First-principles data

With transition-state theory on HSE06-D3(BJ)//r²SCAN+rVV10, we obtain for the reaction [C4H9S]* + Ru(tmm)(CO)3 → [C4H9S]Ru(tmm)(CO)2* + CO (Ru(tmm)(CO)3 = tricarbonyl(trimethylenemethane)ruthenium) at a full inhibitor layer of butanethiol (bound by BuSH + OH* → C4H9S* + H2O; 3.0 per nm²), less one molecule per cell, on hydroxylated m-ZrO2(-111), bridging OH coverage 4.5 nm⁻² (1.33 nm² cell, gas at 10 Pa) (remark: not checked against measurements; an unconfirmed saddle; with estimated vibrations) a log10 of the net rate per site in s⁻¹, ignoring competing reactions (150 °C) of -9.8, a log10 of the net rate per site in s⁻¹, ignoring competing reactions (250 °C) of -8.1 and a log10 of the net rate per site in s⁻¹, ignoring competing reactions (350 °C) of -7.0.

Calculations on the reaction [CH3O]* + Ru(EtCp)2 → EtCp* + [CH3O]Ru(EtCp) (Ru(EtCp)2 = bis(ethylcyclopentadienyl)ruthenium) at a full inhibitor layer of trimethoxy(propyl)silane (bound by Si(nPr)(OMe)3 → SiC5H13O2* + CH3O*; 1.7 per nm²), less one molecule per cell, on bare TiN(100) (1.78 nm² cell, gas at 10 Pa) with transition-state theory on optB88-vdW//r²SCAN+rVV10 (remark: not checked against measurements; an unconfirmed saddle; its electronic state is in doubt; with estimated vibrations) yield a log10 of the net rate per site in s⁻¹, ignoring competing reactions (150 °C) of -22.7, a log10 of the net rate per site in s⁻¹, ignoring competing reactions (250 °C) of -17.8 and a log10 of the net rate per site in s⁻¹, ignoring competing reactions (350 °C) of -14.5.